NiAsS4 (C2/m) was studied in rVV10, where its density of states within about 0.2 eV of the Fermi energy equals 0.623 states/eV per atom, its shear modulus (VRH average) equals 16.61 GPa, its Young's modulus (Voigt–Reuss–Hill average) equals 44.21 GPa and its Voigt-Reuss-Hill Poisson ratio ν_VRH equals 0.331.
Within HSE06, tetragonal Ag₅Cu (P4/mmm) is found to have a density of states within about 0.2 eV of the Fermi energy of 0.224 states/eV per atom.
CsCl-type RhIn (Pm3̄m) was studied in SCAN (remark: doubtful: the average over energy may be far from the value at the Fermi level itself, and can even change the other way), where its density of states within about 0.2 eV of the Fermi energy equals 0.585 states/eV per atom.
rhombohedral GeSi₆C (R3m) (uniaxial [11̄00] strain of +0.8%) was studied in PBEsol, where its density of states within about 0.2 eV of the Fermi energy equals 0.055 states/eV per atom, its strain energy per atom equals 0.521 meV per atom and its axial stress under uniaxial loading (tensile positive) equals 1.162 GPa.
Within MS-B86bl, cubic YCu₄Al (F4̄3m) is found to have a density of states within about 0.2 eV of the Fermi energy of 0.130 states/eV per atom.
Within WC, tetragonal Fe₄Al₃Si (P4/mmm) is found to have a density of states within about 0.2 eV of the Fermi energy of 1.009 states/eV per atom, a degree of spin polarisation around EF of -43.02 % and a largest atomic spin magnetic moment of 0.649 Bohr magnetons.
tetragonal WAl (P4/nmm) (at the lattice parameters of WSi) was studied in r2SCAN, where its density of states within about 0.2 eV of the Fermi energy equals 0.428 states/eV per atom and its avg. Fermi velocity vF equals 4.681 10⁵ m/s.
orthorhombic Sc₂TiO (Cmmm) was studied in PBEsol, where its density of states within about 0.2 eV of the Fermi energy equals 0.788 states/eV per atom, its avg. Fermi velocity vF equals 2.713 10⁵ m/s, its directionally averaged bare plasma frequency equals 3.422 eV and its direction-averaged ρλ equals 13.13 10⁻¹⁶ Ω m².
tetragonal MgSc₃Cu₂ (P4/mmm) was studied in OFR2, where its density of states within about 0.2 eV of the Fermi energy equals 0.670 states/eV per atom.
Within LDA, CoPtFe (Imm2) is found to have a density of states within about 0.2 eV of the Fermi energy of 1.245 states/eV per atom, an avg. Fermi velocity vF of 2.610 10⁵ m/s, a degree of spin polarisation around EF of -47.78 % and a largest atomic spin magnetic moment of 2.603 Bohr magnetons.
tetragonal Hf₂ZrC₂N (I4mm) was studied in r2SCAN, where its density of states within about 0.2 eV of the Fermi energy equals 0.193 states/eV per atom, its directionally averaged bare plasma frequency equals 5.599 eV, its in-plane Drude plasma frequency equals 5.693 eV, its c-axis Drude plasma frequency equals 5.407 eV, its direction-averaged ρλ equals 13.91 10⁻¹⁶ Ω m² and its in-plane ρ0 × λ (⊥ c) equals 13.46 10⁻¹⁶ Ω m².
Within HSE12s+SOC, Sr3InO (Pm-3m) (on the lattice of Ba3InO) is found to have a density of states within about 0.2 eV of the Fermi energy of 0.661 states/eV per atom.
Zr3SSe3Te2 (P3m1) was studied in HSE06+D3(BJ), where its density of states within about 0.2 eV of the Fermi energy equals 0.128 states/eV per atom.
hexagonal NbIrCo (P6₃/mmc) (P = 8 GPa) was studied in PBEsol, where its density of states within about 0.2 eV of the Fermi energy equals 0.745 states/eV per atom.
epsilon-Ti₂N ((110) in-plane biaxial strain of -3%, no out-of-plane cell relaxation) was studied in PBEsol, where its density of states within about 0.2 eV of the Fermi energy equals 0.452 states/eV per atom, its strain energy per atom equals 41.30 meV per atom and its average in-plane stress (tensile positive) equals -19.72 GPa.
Ga4NP3 (Pmm2) was studied in PBEsol, where its density of states within about 0.2 eV of the Fermi energy equals 0.015 states/eV per atom.